Calculated properties

## the reaction cyclo[C(CCH)CCHCHCH]* + O* → cyclo[C(CCH)CCCHCH]* + OH* on Ir(211)
RPBE//rev-vdW-DF2 results
remark: not checked against measurements
reaction energy (each species adsorbed separately): 0.24 eV

## Br-transfer step from adsorbed BH<sub>2</sub>Br to the Mo(110) surface, BH<sub>2</sub>Br* → BH<sub>2</sub>* + Br*
RPBE//rev-vdW-DF2 results
remark: not checked against measurements
reaction energy (each species adsorbed separately): -0.95 eV

## bare Nb(110), etch step HBr(g) → Br (on 4 Nb) + H (on 3 Nb) (HBr breaking its H-Br bond), 1.23 nm² cell
r²SCAN+rVV10 results
remark: not checked against measurements
reaction energy (from the separated reactants to the product): -4.07 eV

## methylated a-SiO<sub>2</sub> representing SiOCH, with surface densities of 2.8 nm⁻² for Si-CH<sub>3</sub> and 1.4 nm⁻² for OH, reaction O-H* + B2H6 → O-BH2* + BH3* + H2 (with further changes of bonds), slab cell with a surface area of 1.45 nm²
HSE06-D3(BJ)//r²SCAN+rVV10 results
remark: not checked against measurements; one patch of a glass that a learned potential made; the slab may have a lower form
reaction energy (from the separated reactants to the separated products, with the surface annealed): 0.25 eV

## H-transfer step from adsorbed CH<sub>2</sub>C(O)CHC(CH<sub>2</sub>)O to the Pt(111) surface, CH<sub>2</sub>C(O)CHC(CH<sub>2</sub>)O* → CH<sub>2</sub>C(O)CHC(CH)O* + H*
optB88-vdW//rev-vdW-DF2 results
remark: not checked against measurements
reaction energy (each species adsorbed separately): 0.23 eV

## amorphous Y2Si2O7, reaction Y-O + H2O → Y-OH + H-O of one molecule with one Y-O bond, at one 2.39 Å bond picked for a low transition state, with the attacked Y bonded to 8 O, and the leaving O to 1 Si and 2 Y at angles of 92° and 112° to the bond
r²SCAN+rVV10 results
remark: this method missed its lab check on reaction energies; a learned potential made the glass; other bonds change too; the search is unsure in glasses with a metal; the molecule falls apart with no barrier
reaction energy (from the free gas and the empty glass, negative if favourable): -1.38 eV

## the reaction SiH2CH3* → SiHCH3* + H* on Si-terminated tetragonal MoSi2(112)
r²SCAN+rVV10//rev-vdW-DF2 results
remark: not checked against measurements
reaction energy (each species adsorbed separately): -0.43 eV

## Si(100)-(2×1):H with one H per dimer atom, reaction Si-H* + MoCl5 → Si-MoCl4* + HCl, slab cell with a surface area of 1.18 nm²
HSE06-D3(BJ)//r²SCAN+rVV10 results
remark: not checked against measurements
reaction energy (from the separated reactants to the adsorbed products): -0.99 eV
reaction energy (from the separated reactants to the separated products): -0.71 eV
desorption energy of the gaseous product: 0.28 eV

## loss of one H atom from adsorbed SiH<sub>4</sub> to the Ru(0001) surface, leaving SiH<sub>3</sub>* and H*, at a silicon precoverage of 11.8 atoms per nm², lateral cell area: 1.02 nm²
RPBE//rev-vdW-DF2 results
remark: not checked against measurements; an adsorbed state may be short-lived; the surface itself rearranges; the layer rearranges into a lower form than its reference; the layer has a lower arrangement that the search missed
reaction energy (each species adsorbed separately): -1.39 eV

## surface decomposition of SiCl<sub>3</sub>F* to SiCl<sub>3</sub>* + F* on the Si termination of TiSi<sub>2</sub>(111) in the C54 phase
r²SCAN+rVV10//rev-vdW-DF2 results
remark: not checked against measurements
reaction energy (each species adsorbed separately): -0.20 eV

## reaction Cu(acac)2* → Cu(CH3C(O)CHC(CH2)O)(acac)* + H* on Al-terminated θ-CuAl2(001), acac: acetylacetonate
r²SCAN+rVV10//rev-vdW-DF2 results
remark: this method puts whole depositions too far uphill; a bond is so stretched that an adsorbate may be little more than its pieces; the surface itself rearranges
reaction energy (each species adsorbed separately): -0.58 eV

## clean Cu(111) surface, reaction Hf(NMe2)4 → C8H23HfN4* + H* (by C-H scission; Hf(NMe2)4 = tetrakis(dimethylamido)hafnium) at a full inhibitor layer of acetylacetone (enol) (bound by Hacac → C5H7O2* + ½ H2; 2.7 per nm²), less one molecule per cell,, slab cell with a surface area of 1.48 nm²
optB88-vdW//r²SCAN+rVV10 results
remark: not checked against measurements; no path to this product was searched; the inhibitors move aside, over an unknown barrier
reaction energy (from the separated reactants to the adsorbed products): -0.41 eV